When the (100) surface of tetragonal AlNbO₄ (aluminium niobate) (I4₁md) (9.7 Å thin film) is calculated with vdW-DF2 (remark: doubtful: it includes the strain energy of another functional's geometry), the surface energy σ is 1.0 J/m2.
We ran HSE06+D3(BJ) on trigonal Nb₆Si₃S₃Te₂Se (P31m) and found that its computed VBM–CBM gap is 0.0 eV.
When an atomically thin sheet of rhombohedral CrSb₃S₈ (R-3m) (number of layers: 2) is calculated with rVV10, the cleaving energy is 0.4 J/m2.
When indium-site gold (Au_{In}) in indium(II) telluride-II (1/16 substitution) is calculated with r2SCAN, the energy of substitution is 0.6 eV.
When trigonal Sc₃Ru₂Ir (P-3m1) is calculated with r²SCAN+SOC, the DOS within ~0.4 eV of E_F is 0.595 states/eV per atom.
When a sheet of AlB2N3 (P63/mcm) (1 layer) is calculated with N12 (remark: doubtful: it includes the strain energy of another functional's geometry), the enthalpy of formation is -1.0 eV per atom.
When monoclinic Y₃ScAl₂N₆ (C2/m) is calculated with r2SCAN, the effective mass of electrons is 0.35 m_0.
When the (10-10) surface of Hf2ZrMo3N6 (P-62m) (13.2 Å film) is calculated with N12, the DOS within ~0.2 eV of E_F is 0.405 states/eV per atom.
We ran SevenNet-0 (machine-learned potential) on rhombohedral GdNi₃PdIn (R3m) and found that its V/N is 16 Å^3/atom.
When Cu substituting for Ni (site 4 of 5) in MoNi14Ge (P4/mmm) (1 in 28) is calculated with PBEsol, the unit cell dimension a is 5.000 Å, the c-axis length is 6.927 Å, the ⟨d_NN⟩ (dopant site, 12-fold coordination) is 2.502 Å and the relative change in volume per atom is 0.332 %.
We ran HSE06 on the (110) surface of tetragonal Y₅IrZn₄ (P4/mmm) (4.9 Å thin film) and found that its work function φ is 3.2 eV.
When MoFe4 (I4/m) is calculated with r2SCAN (remark: doubtful), the DOS within ~0.4 eV of E_F is 0.559 states/eV per atom, the near-E_F spin polarization is 1.09 % and the largest local spin magnetic moment μ_spin is 2.446 μ_B.
We ran SevenNet-0 (machine-learned potential) on hexagonal Gd₃Ag₃Si₂Ge (P-62m) and found that its V/N is 21 Å^3/atom.
We ran PBEsol on rhombohedral V₃AgS₆ (R-3) and found that its bulk modulus B_0 is 61 GPa.
We ran rVV10 on an atomically thin sheet of triclinic GaS₂ (P-1) (number of layers: 3) and found that its E_vac − E_VBM is 5.3 eV.
We ran r2SCAN on a neutral Bi-on-Sn antisite in Sc4SnBiN2 (P-6m2) (32-atom cell) and found that its average displacement of first-nearest-neighbor atoms away from the defect site is 0.010 Å and its largest displacement of a host atom is 0.023 Å.
When a neutral magnesium-on-platinum antisite (Mg_{Pt}) (next to 5 Mg and 4 Zr) in orthorhombic Mg₃ZrPt₂ (Pmc2₁) (pure-element reservoirs, 24-atom supercell) is calculated with LDA (remark: doubtful: it includes the strain energy of another functional's geometry), the energy of formation is 2.8 eV.
We ran PET-OMat-S (machine-learned potential) on CaLa2CBi (P4/mmm) and found that its C44 is 37.62 GPa and its isotropic Poisson ratio (VRH) is 0.215.
We ran HSE06 on the (100) surface of orthorhombic W₅Ag₃ (Immm) (8.3 Å thin film) and found that its DOS within ~0.2 eV of E_F is 0.600 states/eV per atom.
We ran PET-OMat-S (machine-learned potential) on monoclinic CaMgLa₄S₆ (P2/m) and found that its enthalpy of formation is -2.0 eV per atom.
When tetragonal ordered InAs₀.₅Sb₀.₅ (I-42d) is calculated with r2SCAN, the V/N is 32 Å^3/atom.
We ran AM05 on the (11-20) surface of rhombohedral HgIn₄As₄Se (R3m) (6.5 Å thin film) and found that its electron affinity (EA) is 4.2 eV.
We ran HSE06 on tetragonal CaIr₂Sn₂ (P4/nmm) and found that its DOS within ~0.2 eV of E_F is 0.359 states/eV per atom.
When orthorhombic Ba₅ZnIn₂ (Pbam) is calculated with HSE06, the DOS within ~0.4 eV of E_F is 0.725 states/eV per atom.